Simulation summary

manganese palladium sulfide (MnPdS₂) in R3̄m, (101̄0)-oriented surface, film 3.6 angstroms in thickness by vdW-DF-C09 => workfunction 5.15 eV
Fe-Co compound Fe₅Co₃ in I4/mmm, (100)-oriented surface, film 4.0 angstroms in thickness by PBEsol+SOC => workfunction 4.82 eV